Simulation summary

Cu₂ZnSnS₂Se₂ (C2) by PET-OMAD-S (machine-learned potential) → lowest optical phonon at the zone centre (negative if imaginary) 63.34 cm⁻¹
Co2Pt3 (R-3m) by PET-OMat-S (machine-learned potential) → lowest optical phonon at the zone centre (negative if imaginary) 44.85 cm⁻¹
Li2PbCrO4 (I-42m) by LC-ωPBE → lowest optical phonon at the zone centre (negative if imaginary) -42.72 cm⁻¹
ZrTiSi (I4/mmm) by PET-OMat-S (machine-learned potential) → lowest optical phonon at the zone centre (negative if imaginary) 135.4 cm⁻¹
Pb3SSe2 (P-3m1), -0.75% biaxial strain in the (0001) plane by LDA → lowest optical phonon at the zone centre (negative if imaginary) -40.36 cm⁻¹
CSe2 (P42/mnm), at 2 GPa by r2SCAN+D3(BJ) → lowest optical phonon at the zone centre (negative if imaginary) 49.93 cm⁻¹
Sc₄Ag₂CuAl (R3̄m) by SevenNet-0 (machine-learned potential) → lowest optical phonon at the zone centre (negative if imaginary) 54.83 cm⁻¹
C₁₀H₉NO₂ (P2₁), P = 2 GPa by r2SCAN+D3(BJ) → lowest optical phonon at the zone centre (negative if imaginary) 48.82 cm⁻¹
C₁₄H₂₄N₂NiO₁₅P₄ (C2/c) by r2SCAN+rVV10 → lowest optical phonon at the zone centre (negative if imaginary) 47.08 cm⁻¹
NaScTe₂ (R3̄m) by PBEsol → lowest optical phonon at the zone centre (negative if imaginary) 92.66 cm⁻¹
Mn₈N (Fm3̄m) by MACE-MPA-0 (machine-learned potential) → lowest optical phonon at the zone centre (negative if imaginary) 67.72 cm⁻¹
MgY3Ga2 (P4/mmm) by PET-MAD-S 1.6 (machine-learned potential) → lowest optical phonon at the zone centre (negative if imaginary) 72.25 cm⁻¹
Nb3SnC (Cmcm) by PET-OMat-S (machine-learned potential) → lowest optical phonon at the zone centre (negative if imaginary) 98.16 cm⁻¹
Ba₃NiN₂O (P4/mmm) by SevenNet-l3i5 (machine-learned potential) → lowest optical phonon at the zone centre (negative if imaginary) 16.68 cm⁻¹
WCrSi₄C₆ (P3m1) by SevenNet-0 (machine-learned potential) → lowest optical phonon at the zone centre (negative if imaginary) 61.83 cm⁻¹
Cs₂NiF₆ (Fm3̄m) by PBEsol → lowest optical phonon at the zone centre (negative if imaginary) 63.28 cm⁻¹, mean electronic relative permittivity 2.389, long-wavelength refractive index (mean over directions) 1.546, birefringence (extraordinary less ordinary index) 0.000
TaCo3B2 (P6/mmm) by PET-OMat-S (machine-learned potential) → lowest optical phonon at the zone centre (negative if imaginary) 83.78 cm⁻¹
TiMoP₂ (P6₃/mmc) by PET-OMat-S (machine-learned potential) → lowest optical phonon at the zone centre (negative if imaginary) 116.0 cm⁻¹
Ta₂W₃Sn (Cmmm) by PET-OMat-S (machine-learned potential) → lowest optical phonon at the zone centre (negative if imaginary) 55.40 cm⁻¹
Cs₂SrZn₂S₄ (C2/m) by PET-MAD-S 1.6 (machine-learned potential) → lowest optical phonon at the zone centre (negative if imaginary) 44.39 cm⁻¹
CoNi₆AgAl₈ (Cmmm) by PET-OMat-S (machine-learned potential) → lowest optical phonon at the zone centre (negative if imaginary) 96.52 cm⁻¹
Ti₃S (P6₃22) by PBEsol → lowest optical phonon at the zone centre (negative if imaginary) 44.95 cm⁻¹
Li₂CdSiSe₄ (I4̄2m) by PBEsol → lowest optical phonon at the zone centre (negative if imaginary) 52.07 cm⁻¹, mean electronic relative permittivity 5.874, long-wavelength refractive index (mean over directions) 2.424
C₈H₁₂N₄ (P1̄) by PET-OMAD-S+D3(BJ) (machine-learned potential) → lowest optical phonon at the zone centre (negative if imaginary) 42.98 cm⁻¹